DFT results

## Cd2AsBr2 (P21/c)
HSE results
calculated minimum direct band gap: 2.07 eV

## rhombohedral barium hexafluoroplatinate (R-3)
GGA-PBE results
calculated minimum direct band gap: 2.57 eV

## tetragonal Cs2V5O13 (I4mm)
HSE results
calculated minimum direct band gap: 2.48 eV

## LiYTe2 (P3m1)
HSE results
calculated minimum direct band gap: 3.00 eV

## zinc-blende gallium antimonide (F-43m)
HSE results
calculated minimum direct band gap: 0.77 eV
experiment: band gap = 0.72 eV (sphalerite)

## triclinic LiNi2F5 (P-1)
GGA-PBE results
calculated minimum direct band gap: 1.41 eV

## B1 sodium bromide
HSE results
calculated minimum direct band gap: 5.41 eV
experiment: band gap = 7.5 eV (NaCl structure)

## monoclinic LiBeN (P21/c)
HSE results
calculated minimum direct band gap: 4.17 eV

## perovskite lanthanum lutetium oxide
HSE results
calculated minimum direct band gap: 6.36 eV
mass density: 8.19 g/cc
experiment: optical gap = 5.6 eV (perovskite)

## A-type yttrium oxide
HSE results
calculated minimum direct band gap: 6.03 eV
experiment: Y2O3 (cubic, Ia-3): band gap = 5.6 eV

## rhombohedral Cs3Ra2SbBr4 (R-3m)
HSE results
calculated minimum direct band gap: 1.62 eV

## tetragonal K2MgH4 (I4/mmm)
HSE results
calculated minimum direct band gap: 4.91 eV
mass density: 1.61 g/cc
energy relative to the most stable decomposition products: -6 meV/atom

## rhombohedral zirconium nitride bromide (R-3m)
HSE results
calculated minimum direct band gap: 3.07 eV

## orthorhombic LiMgP (Pnma)
r²SCANh results
calculated minimum direct band gap: 2.36 eV
mass density: 1.91 g/cc
energy relative to the most stable decomposition products: 12 meV/atom

## orthorhombic MgBeF4 (Cmcm)
r²SCAN0 results
calculated minimum direct band gap: 11.18 eV
mass density: 2.73 g/cc
energy relative to the most stable decomposition products: 52 meV/atom

## tetragonal Rb2PdI2Br4 (I4/mmm)
HSEsol results
calculated minimum direct band gap: 0.91 eV
calculated fundamental gap including spin–orbit effects: 0.59 eV
mass density: 4.68 g/cc
energy relative to the most stable decomposition products: 43 meV/atom

## VCl2 (Pbcn)
r²SCAN results
calculated minimum direct band gap: 2.16 eV

## tetragonal PbCuF4 (I4/mcm)
r²SCAN results
calculated minimum direct band gap: 2.00 eV

## CaSiP2 (I-42d)
r²SCANh results
calculated minimum direct band gap: 2.33 eV
mass density: 2.50 g/cc

## HgCdP8 (P-1)
HSE results
calculated minimum direct band gap: 1.35 eV

## monoclinic boron phosphate (Cc)
GGA-PBE results
calculated minimum direct band gap: 7.03 eV

## rhombohedral RbLiTeO3 (R3)
GGA-PBE results
calculated minimum direct band gap: 4.17 eV

## spinel Lu2MnSe4
r²SCAN+rVV10 results
calculated minimum direct band gap: 1.59 eV

## C5H11N (P21/c)
r²SCAN+rVV10 results
calculated minimum direct band gap: 4.74 eV